First-principles data

Ti3GaC4 (space group Pm-3m) by isotropic Eliashberg theory in r2SCAN => Tc (iso. Eliashberg, r2SCAN, incl. any SOC correction) 0.7 K